When Sr$_{2}$PtH$_{6}$ (I4/mmm, No. 139) is calculated with r²SCAN, the magnetic moment is 0.00 μB per atom.
We ran PBE on Cs$_{3}$NaTe (Cmc2$_{1}$, No. 36) and found that its magnetic moment is 0.00 μB per atom.
When Fe$_{6}$RhAs (I4/mmm, No. 139) is calculated with r²SCAN, the magnetic moment is 2.25 μB per atom.
When NbBr$_{4}$ (niobium tetrabromide) (Cmce, No. 64) is calculated with r²SCAN+rVV10, the magnetic moment is 0.00 μB per atom.
We ran r²SCAN+rVV10 on Ni$_{2}$Ta$_{6}$C$_{3}$S$_{6}$ (C2/m, No. 12) and found that its magnetic moment is 0.00 μB per atom.
We ran r²SCAN on GdMg$_{2}$Au$_{3}$ (P$\bar{3}$m1, No. 164) and found that its magnetic moment is 1.26 μB per atom.
When FeNiAl2 (Fm-3m) is calculated with r²SCAN, the magnetic moment is 0.00 μB per atom.
When La$_{2}$NiCu$_{3}$ (Pmm2, No. 25) is calculated with r²SCAN, the magnetic moment is 0.00 μB per atom.